First-principles data

compound & symmetry & functional & calculated smallest direct gap [eV] \\
\hline
monoclinic lead thiocyanate (Pb(SCN)₂) & C2/c, #15 & HSE06 & 3.53 \\
NaHg2ScO4 & P2/m & HSE06 & 3.82 \\